DFT results

At the DD-r2SCAN level, C on O's site next to F on O's site in α-Al2O3 in R-3c (in its lowest form at each charge) (remark: the supercell may bias an open shell's anisotropy; not checked against measurements) shows a rate of change of formation energy with (001) in-plane biaxial tensile strain at charge 0 of -186 meV/%, a minimum ∂E_form/∂ε over orientations, uniaxial tension along [100] with lateral relaxation, charge state 0 of -76 meV/% and a maximum ∂E_form/∂ε over orientations, uniaxial tension along [100] with lateral relaxation, charge state 0 of -51 meV/%.
At the HSEsol level, Si-site Al adjacent to O-site F (Al_Si–F_O) in hafnium silicate in I4_1/amd, no. 141 (global-minimum configuration found for each charge state) (remark: the supercell may bias an open shell's anisotropy; not checked against measurements) shows a slope of defect formation energy vs. (001) biaxial tensile strain, charge state +1, Fermi level at VBM of -45 meV/%, a rate of change of the formation energy with uniaxial-stress tensile strain along [100], q = +1, Fermi energy at the valence band edge, lowest value over orientations of -22 meV/% and a maximum strain derivative of the defect formation energy over orientations, uniaxial tension along [100], charge state +1, Fermi level at the VBM of -21 meV/%.
At the r2SCAN meta-GGA level, Hf-site Mg adjacent to Hf-site Y (Mg_Hf–Y_Hf) in hafnium oxide in Pca2_1, no. 29 (global-minimum configuration found for each charge state) (remark: the supercell may bias an open shell's anisotropy; not checked against measurements) shows a rate of change of formation energy with (001) in-plane biaxial tensile strain at charge 0 of -37 meV/% and a slope of defect formation energy vs. axial tensile strain, uniaxial stress in the [100] direction, q = 0 of 92 meV/%.
According to HSEsol, Al on Sn's site next to Nb on Sn's site in rutile SnO2 in P42/mnm (in its lowest form at each charge) (remark: the supercell may bias an open shell's anisotropy; not checked against measurements) has a slope of defect formation energy vs. (001) biaxial tensile strain, charge state +1, Fermi level at VBM of 95 meV/% and a dE^f/dε under [100] uniaxial tension, charge state +1, E_F = E_V of 19 meV/%.
At the HSE06 hybrid DFT level, vanadium (V, which isn't a vacancy) on Mg's site in MgO in Fm-3m (in its lowest form at each charge) (remark: the supercell may bias an open shell's anisotropy; not checked against measurements) shows a biaxial strain coefficient of the defect formation energy ((001) plane, tensile positive), lowest value over all orientations, charge state +2, Fermi energy at the valence-band edge of -34 meV/%, a largest (most positive) strain derivative of the formation energy among defect orientations, (001) biaxial tension, charge state +2, Fermi level at the valence band maximum of -19 meV/%, a rate of change of the formation energy with uniaxial-stress tensile strain along [110], q = +2, Fermi energy at the valence band edge, lowest value over orientations of -16 meV/% and a maximum strain derivative of the defect formation energy over orientations, uniaxial tension along [110], charge state +2, Fermi level at the VBM of -9 meV/%.
At the DD-r2SCAN level, O-site C adjacent to Ga-site Ge (C_O–Ge_Ga) in β-gallium oxide in C2/m, no. 12 (global-minimum configuration found for each charge state) (remark: the supercell may bias an open shell's anisotropy; not checked against measurements) shows a rate of change of formation energy with (001) in-plane biaxial tensile strain at charge 0 of -123 meV/% and a slope of defect formation energy vs. axial tensile strain, uniaxial stress in the [100] direction, q = 0 of -22 meV/%.
According to r2SCAN meta-GGA, C on O's site next to interstitial K in α-quartz SiO2 in P3221 (in its lowest form at each charge) (remark: the supercell may bias an open shell's anisotropy; depends on the cell's size; not checked against measurements) has a slope of defect formation energy vs. (001) biaxial tensile strain, charge state +1, Fermi level at VBM of -190 meV/%, a rate of change of the formation energy with uniaxial-stress tensile strain along [100], q = +1, Fermi energy at the valence band edge, lowest value over orientations of -120 meV/% and a maximum strain derivative of the defect formation energy over orientations, uniaxial tension along [100], charge state +1, Fermi level at the VBM of -56 meV/%.
At the HSE06 hybrid DFT level, O-site F adjacent to O-site N (F_O–N_O) in cubic scandium oxide in Ia-3, no. 206 (global-minimum configuration found for each charge state) (remark: the supercell may bias an open shell's anisotropy; not checked against measurements) shows a biaxial strain coefficient of the defect formation energy ((001) plane, tensile positive), lowest value over all orientations, charge state +1, Fermi energy at the valence-band edge of -64 meV/%, a largest (most positive) strain derivative of the formation energy among defect orientations, (001) biaxial tension, charge state +1, Fermi level at the valence band maximum of -22 meV/%, a rate of change of the formation energy with uniaxial-stress tensile strain along [110], q = +1, Fermi energy at the valence band edge, lowest value over orientations of -36 meV/% and a maximum strain derivative of the defect formation energy over orientations, uniaxial tension along [110], charge state +1, Fermi level at the VBM of -3 meV/%.